Simulation summary

| crystal | space group | method | result |
|---|---|---|---|
| Dy<sub>3</sub>Ni<sub>6</sub>Si<sub>2</sub> | Im-3m, no. 229 | r2SCAN | zz component of the Ni electric-field-gradient tensor in its principal axis system 1.89 ×10²¹ V/m²; quadrupole asymmetry parameter for nickel 0.26; Ni quadrupolar coupling constant C<sub>Q</sub> (absolute value) 7.40 MHz; highest ν<sub>NQR</sub>(Ni) 3.74 MHz; zz component of the Si electric-field-gradient tensor in its principal axis system -0.60 ×10²¹ V/m²; quadrupole asymmetry parameter for silicon 0.00 |
| C<sub>12</sub>H<sub>9</sub>O<sub>3</sub>PSe | R3c, no. 161 | r²SCAN+rVV10 | n-type DOS effective mass 6.6 m_0; effective density of states for electrons at T = 300 K 4.3e+20 per cm³; ΔE to next CB 0.01 eV; effective mass (holes) 6.3 m_0; density of states effective mass of holes 16 m_0; effective density of states for holes at T = 300 K 1.6e+21 per cm³ |
| ScNiRuZn | Pmmm, no. 47 | r2SCAN | L* (CIELAB colour) 79; CIELAB a* 1; b* 7; CIELAB chroma C* 7 |
| C4H14Ga2N2Se5 | C2/c | HSE06 | calculated band gap 2.7 eV |
| CrB-type YbSi | - | r2SCAN | bulk modulus K 68 GPa |
| Ba<sub>2</sub>MgRh<sub>2</sub> | Immm, no. 71 | r2SCAN | electronic DOS at the Fermi energy 0.34 per eV per atom |
| C6H12Cl4N2O2Sn | P-1 | r²SCAN+rVV10 shifted to the HSE06 gap | n(0) 1.69; optical dielectric constant 2.84; refractive index n (λ = 589 nm) 1.71; optical birefringence (λ → ∞) 0.096; birefringence at a wavelength of 589 nm 0.106; ν<sub>d</sub> 41 |
| KNiRhS<sub>3</sub> | P2<sub>1</sub>/m, no. 11 | r2SCAN | electron mass parallel to the b-axis 4.2 m_0; electron effective mass along an axis tilted 13 degrees from [101] 14 m_0; electron effective mass along an axis tilted 6 degrees from [10−1] 39 m_0 |